{"formula": "tetragonal SnF4", "sg": "No. 139", "xc": "hybrid DFT (HSE06)", "calculated minimum direct band gap [eV]": 6.01}
{"formula": "rock-salt KBr", "sg": "Fm-3m", "case": "on the r2SCAN+rVV10 structure", "xc": "r2SCANh", "calculated minimum direct band gap [eV]": 5.78, "expt.": "band gap 7.4 eV (rock salt, mostly low-temperature values)"}
{"formula": "monoclinic RbBa2P5O15", "sg": "No. 7", "case": "geometry: r2SCAN", "xc": "G₀W₀@r2SCAN, plus r2SCAN's shift by spin-orbit coupling", "calculated minimum direct band gap [eV]": 8.81}
{"formula": "alpha-Ge", "case": "geometry: r2SCAN", "xc": "PBE0", "calculated minimum direct band gap [eV]": 1.32}
{"formula": "weissbergite (TlSbS2)", "sg": "No. 2", "case": "using the r2SCAN-rVV10 relaxed structure", "xc": "TASK", "calculated minimum direct band gap [eV]": 2.20, "expt.": "smallest direct gap 1.69 eV (300 K, reflectivity)"}
{"formula": "triclinic NbBr5", "sg": "No. 2", "case": "using the r2SCAN-rVV10 relaxed structure", "xc": "r2SCANh", "calculated minimum direct band gap [eV]": 2.45}
{"formula": "tetragonal Tl6SeI4", "sg": "No. 128", "xc": "r2SCAN+rVV10, corrected for spin-orbit coupling", "calculated minimum direct band gap [eV]": 1.43, "expt.": "band gap 1.86 eV (tetragonal, direct)"}
{"formula": "tetragonal Rb2Cu2TiS4", "sg": "No. 132", "case": "geometry: r2SCAN", "xc": "HSE06 with spin-orbit coupling", "calculated minimum direct band gap [eV]": 3.00}
{"formula": "huntite-type GdFe3(BO3)4", "case": "cell and ions relaxed in r2SCAN+U", "xc": "r2SCAN0", "calculated minimum direct band gap [eV]": 5.22}
{"formula": "cubic CaF2", "sg": "No. 225", "xc": "r2SCAN0", "calculated minimum direct band gap [eV]": 10.95, "expt.": "smallest direct gap 11.7 eV (fluorite, single crystal, Γ15-Γ1 interband transition, above exciton peak, reflection spectra)"}
{"formula": "cubic double perovskite Ba2ZnWO6", "case": "geometry: r2SCAN", "xc": "G₀W₀@r2SCAN, plus r2SCAN's shift by spin-orbit coupling", "calculated minimum direct band gap [eV]": 4.83}
{"formula": "orthorhombic MnNb2O6", "sg": "No. 60", "xc": "PBE+U", "calculated minimum direct band gap [eV]": 3.05}